Calculations on 1T-TiSe₂ (ε_biax = -2% in the (0001) plane) with DFT-LDA yield a lowest q = 0 optical phonon frequency ν_opt (minus sign if imaginary) of 142.1 cm-1.